A substitutional Cd impurity at the Zn site (Cd_Zn) in zincite (ZnO) (electrically neutral, 1x10^20 defects/cc) was studied in r2SCAN + T-matrix and Boltzmann transport (remark: this method missed its lab check), where its mean phonon-defect scattering rate at 1.5 THz (force-constant perturbation only) equals 1.5 ns⁻¹, its mean phonon-defect scattering rate at 2 THz (force-constant perturbation only) equals 8.4 ns⁻¹, its mean phonon-defect scattering rate at 3 THz (force-constant perturbation only) equals 29 ns⁻¹ and its mean phonon-defect scattering rate at 4 THz (force-constant perturbation only) equals 16 ns⁻¹.
A substitutional P impurity at the N site (P_N) in BN (F-43m) (electrically neutral, 1x10^20 defects/cc) was studied in PBEsol (partly with r2SCAN force constants) + T-matrix and Boltzmann transport (remark: the same calculation in r2SCAN missed its lab check), where its mean phonon-defect scattering rate at 3 THz (force-constant perturbation only) equals 0.020 ns⁻¹, its mean phonon-defect scattering rate at 4 THz (force-constant perturbation only) equals 0.065 ns⁻¹, its mean phonon-defect scattering rate at 6 THz (force-constant perturbation only) equals 0.38 ns⁻¹, its mean phonon-defect scattering rate at 8 THz (force-constant perturbation only) equals 1.4 ns⁻¹, its mean phonon-defect scattering rate at 12 THz (force-constant perturbation only) equals 11 ns⁻¹ and its mean phonon-defect scattering rate at 16 THz (force-constant perturbation only) equals 53 ns⁻¹.
Substitutional Ca (Ca_C) in diamond (C) (charge -2, defect conc. 1E20 cm-3, w/o free-carrier scattering) was studied in r2SCAN + T-matrix and Boltzmann transport (remark: this method missed its lab check on dopants that give free carriers), where its mean phonon-defect scattering rate at 4 THz (force-constant perturbation only) equals 11 ns⁻¹, its mean phonon-defect scattering rate at 6 THz (force-constant perturbation only) equals 1100 ns⁻¹, its mean phonon-defect scattering rate at 8 THz (force-constant perturbation only) equals 110 ns⁻¹, its mean phonon-defect scattering rate at 12 THz (force-constant perturbation only) equals 75 ns⁻¹, its mean phonon-defect scattering rate at 16 THz (force-constant perturbation only) equals 160 ns⁻¹ and its mean phonon-defect scattering rate at 24 THz (force-constant perturbation only) equals 130 ns⁻¹.
Zr on C's site in 3C-SiC (F-43m) (neutral, Zr relaxed off the site, like an interstitial beside a vacancy, 1e20 defects/cm³) was studied in PBEsol (partly with r2SCAN force constants) + T-matrix and Boltzmann transport (remark: the same calculation in r2SCAN missed its lab check; from a small supercell, whose images affect the defect strongly), where its mean phonon-defect scattering rate at 2 THz (force-constant perturbation only) equals 1.6 ns⁻¹, its mean phonon-defect scattering rate at 3 THz (force-constant perturbation only) equals 53 ns⁻¹, its mean phonon-defect scattering rate at 4 THz (force-constant perturbation only) equals 200 ns⁻¹, its mean phonon-defect scattering rate at 6 THz (force-constant perturbation only) equals 110 ns⁻¹, its mean phonon-defect scattering rate at 8 THz (force-constant perturbation only) equals 170 ns⁻¹ and its mean phonon-defect scattering rate at 12 THz (force-constant perturbation only) equals 150 ns⁻¹.
Within r2SCAN + T-matrix and Boltzmann transport, C on Al's site in zinc-blende AlAs (F-43m) (neutral, 1 unpaired electron, 1e20 defects/cm³) (remark: this method missed its lab check; leaves out scattering by the defect's spin or reorientation; the change in the bonds probably reaches beyond the atoms calculated) is found to have a mean phonon-defect scattering rate at 0.5 THz (force-constant perturbation only) of 0.018 ns⁻¹, a mean phonon-defect scattering rate at 1 THz (force-constant perturbation only) of 0.31 ns⁻¹, a mean phonon-defect scattering rate at 1.5 THz (force-constant perturbation only) of 1.8 ns⁻¹, a mean phonon-defect scattering rate at 2 THz (force-constant perturbation only) of 7.4 ns⁻¹, a mean phonon-defect scattering rate at 3 THz (force-constant perturbation only) of 32 ns⁻¹ and a mean phonon-defect scattering rate at 4 THz (force-constant perturbation only) of 20 ns⁻¹.
Within HSE06 (partly with r2SCAN force constants) + T-matrix and Boltzmann transport, C on O's site in beta-Ga2O3 (C2/m) (threefold (two tetrahedral Ga neighbors) O site, charge +4, C relaxed off the site, like an interstitial beside a vacancy, no free-carrier scattering, 1e20 defects/cm³) (remark: the same calculation in r2SCAN missed its lab check on dopants that give free carriers; the defect's scattering is probably a little low; the longest shear waves are probably too slow; rough, as an atom is too loosely held to be harmonic) is found to have a mean phonon-defect scattering rate at 1 THz (force-constant perturbation only) of 120 ns⁻¹.
Within HSE06 (partly with r2SCAN force constants) + T-matrix and Boltzmann transport, a substitutional Si impurity at the As site (Si_As) in ZB InAs (charge -1, defect conc. 1E20 cm-3, w/o free-carrier scattering) (remark: the same calculation in r2SCAN missed its lab check on dopants that give free carriers; the defect's scattering is probably a little low) is found to have a mean phonon-defect scattering rate at 0.5 THz (force-constant perturbation only) of 0.0040 ns⁻¹, a mean phonon-defect scattering rate at 1 THz (force-constant perturbation only) of 0.17 ns⁻¹, a mean phonon-defect scattering rate at 1.5 THz (force-constant perturbation only) of 8.0 ns⁻¹ and a mean phonon-defect scattering rate at 2 THz (force-constant perturbation only) of 6.4 ns⁻¹.
A substitutional Li impurity at the Al site (Li_Al) in 2H-AlN (neutral charge state, spin moment 2 μB, defect density 1×10²⁰ cm⁻³) was studied in PBEsol (partly with r2SCAN force constants) + T-matrix and Boltzmann transport (remark: the same calculation in r2SCAN missed its lab check; leaves out scattering by the defect's spin or reorientation; the change in the bonds probably reaches beyond the atoms calculated; rough, as its electronic state depends on the k-points; sensitive to a small gap between the defect's levels), where its mean phonon-defect scattering rate at 2 THz (force-constant perturbation only) equals 1.9 ns⁻¹, its mean phonon-defect scattering rate at 3 THz (force-constant perturbation only) equals 11 ns⁻¹, its mean phonon-defect scattering rate at 4 THz (force-constant perturbation only) equals 83 ns⁻¹, its mean phonon-defect scattering rate at 6 THz (force-constant perturbation only) equals 190 ns⁻¹, its mean phonon-defect scattering rate at 8 THz (force-constant perturbation only) equals 170 ns⁻¹ and its mean phonon-defect scattering rate at 12 THz (force-constant perturbation only) equals 160 ns⁻¹.